First-principles data

B3LYP-D4/C-PCM predicts that the second saddle point on the pathway for aqueous-phase Si–N cleavage by HF in a Si(NH₂)F₂–NHSiH₃ cluster representing silicon nitride (3 further explicit waters, etchant at 1 mol/L, associative path; at this point: Si-O forms) has a Si(central)–N(leaving) bond length of 1.713 Å, an absolute value of the imaginary frequency of 82 cm^-1, a forming Si–O bond distance of 2.855 Å and an angle between the forming bond and the leaving-group bond of 174 °. B3LYP-D4/C-PCM gives the second intermediate in the aqueous cleavage of the Si-N bond of Si(NH2)2(OH)-NHSiH3 (a cluster model of silicon nitride) by water (helped by H2PO4⁻) (3 further explicit waters, etchant at 1 mol/L, associative path; at this point: adduct) a Si(central)–N(leaving) bond length of 1.726 Å.